{"formula": "BaAlP2O8", "sg": "P-3m1, trigonal", "xc": "MACE-MPA-0 (machine-learned potential)", "lowest zone-center optical phonon frequency (negative if imaginary) [cm⁻¹]": -40.90}
{"formula": "CaAgSn3", "sg": "I4mm, tetragonal", "case": "on the lattice of BaAgSn3", "xc": "PBEsol+U", "theoretical energy gap [eV]": 0.0}
{"formula": "MgCN2", "sg": "P63/mmc, hexagonal", "case": "+4.5% shear strain between [1-100] and [0001]", "xc": "QSGW", "theoretical smallest valence-to-conduction band gap at the same k-point [eV]": 7.103}
{"formula": "Co2NiIn2", "sg": "R3m, rhombohedral", "xc": "PBEsol+DMFT", "highest long-lived on-site d-electron moment in the paramagnetic (PM) phase [μ_B]": 1.460, "max. instantaneous d moment [μ_B]": 1.778, "quasi-particle mass in units of the bare band mass": 4.711}
{"formula": "Cu2ZnSnO4", "sg": "C2/m", "xc": "PBEsol", "Debye temperature from elastic constants [K]": 366.5}
{"formula": "Cs2MgSnCl6", "sg": "Fm-3m, cubic", "xc": "PBEsol", "average volume per atom [A^3/atom]": 29}
{"formula": "In2Ga2AsP2Sb", "sg": "P2, monoclinic", "case": "at 2 GPa", "xc": "SevenNet-l3i5 (machine-learned potential)", "remark": "without LO-TO splitting", "maximum zone-center phonon frequency (no LO-TO splitting) [cm⁻¹]": 321}
{"formula": "Sn3Si5", "sg": "P-43m, cubic", "xc": "r2SCAN", "directional harmonic mean hole mass ⟨1/mh*⟩⁻¹ [mₑ]": 0.160}
{"formula": "Ag5Y", "sg": "P4/mmm, tetragonal", "xc": "r2SCAN", "ρ [g/cm3]": 8.930, "average nearest-neighbor distance [angstrom]": 2.907, "unit-cell parameter a [angstrom]": 3.507, "c-axis lattice parameter [angstrom]": 9.498, "mean radius of the first coordination shell around the silver site [angstrom]": 3.011}
{"formula": "Ba2MgB2S6", "sg": "C2/m", "xc": "r2SCAN", "average volume per atom [A^3/atom]": 23}
{"formula": "SrGaB2S5O", "sg": "P1, triclinic", "xc": "PBEsol", "heat of formation [eV atom⁻¹]": -1.0}
{"formula": "BeCd2STe2", "sg": "P63mc, hexagonal", "xc": "PET-OMat-S+D3(BJ) (machine-learned potential)", "modulus of rigidity (Hill average) [GPa]": 15.41, "modulus of elasticity (Hill average) [GPa]": 41.90, "C11 [GPa]": 67.81, "C12 [GPa]": 35.29, "C13 [GPa]": 34.84, "C33 [GPa]": 113.2}